First-principles data

ordered Mg₀.₂₅Cd₀.₅Zn₀.₂₅Te (I4̄), zinc vacancy (VZn) by r2SCAN+rVV10 with HSE06 band edges (remark: further charges may be stable) -> (0/+2) defect level above the top of the valence band 0.10 eV, (0/+2) defect level below the bottom of the conduction band 2.04 eV, (−2/−1) defect level above the top of the valence band 0.93 eV, (−2/−1) defect level below the bottom of the conduction band 1.21 eV